Simulation summary

At the DFT-r2SCAN level, LiFeAl<sub>2</sub> (P4/mmm) shows a maximum on-site magnetic moment of 1.70 μ_B, a saturation magnetisation μ_0M_s of 0.00 T, a spin polarization ratio at the Fermi energy (absolute value) of 0.0 % and an energy advantage of parallel spin alignment over the best alternative arrangement of -101 meV per magnetic atom.

At the DFT-HSE06 level, MnS (P6<sub>3</sub>mc) shows a maximum on-site magnetic moment of 4.31 μ_B, a saturation magnetisation μ_0M_s of 0.00 T and an energy advantage of parallel spin alignment over the best alternative arrangement of -110 meV per magnetic atom. Measurements on it find an ordered moment of 5 μB (wurtzite, for Mn).

According to DFT-r2SCAN, CaNi<sub>2</sub>B<sub>2</sub> (I4/mmm) has a maximum on-site magnetic moment of 0.18 μ_B, a saturation magnetisation μ_0M_s of 0.08 T, a spin polarization ratio at the Fermi energy (absolute value) of 16 % and an energy advantage of parallel spin alignment over the best alternative arrangement of 0.0 meV per magnetic atom.

At the r2SCAN+U level, LiNi<sub>2</sub>CrO<sub>4</sub> (Cmmm) shows a maximum on-site magnetic moment of 2.44 μ_B, a saturation magnetisation μ_0M_s of 0.00 T and an energy advantage of parallel spin alignment over the best alternative arrangement of -87 meV per magnetic atom.

At the r2SCAN+rVV10 level, La3I (P-6m2) (remark: the magnetic order is undecided) shows a maximum on-site magnetic moment of 0.38 μ_B, a saturation magnetisation μ_0M_s of 0.14 T, a spin polarization ratio at the Fermi energy (absolute value) of 9 % and an energy advantage of parallel spin alignment over the best alternative arrangement of 0.0 meV per magnetic atom.

According to r2SCAN+U, CrO2H (R-3m) has a maximum on-site magnetic moment of 2.44 μ_B, a saturation magnetisation μ_0M_s of 0.00 T and an energy advantage of parallel spin alignment over the best alternative arrangement of -8 meV per magnetic atom.

At the r2SCAN+U level, Li2CoO3 (Fddd) shows a maximum on-site magnetic moment of 0.94 μ_B, a saturation magnetisation μ_0M_s of 0.00 T and an energy advantage of parallel spin alignment over the best alternative arrangement of -5 meV per magnetic atom.

According to DFT-r2SCAN, Fe<sub>2</sub>GaAl (I4/mmm) has a maximum on-site magnetic moment of 2.31 μ_B, a saturation magnetisation μ_0M_s of 0.00 T, a spin polarization ratio at the Fermi energy (absolute value) of 0.0 % and an energy advantage of parallel spin alignment over the best alternative arrangement of -10 meV per magnetic atom.

According to DFT-r2SCAN, LaCoN (P4<sub>2</sub>/mmc) has a maximum on-site magnetic moment of 1.41 μ_B, a saturation magnetisation μ_0M_s of 0.00 T, a spin polarization ratio at the Fermi energy (absolute value) of 0.0 % and an energy advantage of parallel spin alignment over the best alternative arrangement of -8 meV per magnetic atom.

According to DFT-r2SCAN, NiPt<sub>2</sub>Zn (P4/mmm) has a maximum on-site magnetic moment of 0.90 μ_B, a saturation magnetisation μ_0M_s of 0.26 T, a spin polarization ratio at the Fermi energy (absolute value) of 38 % and an energy advantage of parallel spin alignment over the best alternative arrangement of 6 meV per magnetic atom.

According to DFT-r2SCAN, ZrTiB<sub>2</sub> (Amm2) (remark: the magnetic order is undecided) has a maximum on-site magnetic moment of 0.09 μ_B, a saturation magnetisation μ_0M_s of 0.05 T, a spin polarization ratio at the Fermi energy (absolute value) of 18 % and an energy advantage of parallel spin alignment over the best alternative arrangement of 1 meV per magnetic atom.

According to DFT-PBE, LaSn (P4/mmm) has a maximum on-site magnetic moment of 0.18 μ_B, a saturation magnetisation μ_0M_s of 0.06 T, a spin polarization ratio at the Fermi energy (absolute value) of 5 % and an energy advantage of parallel spin alignment over the best alternative arrangement of 2 meV per magnetic atom.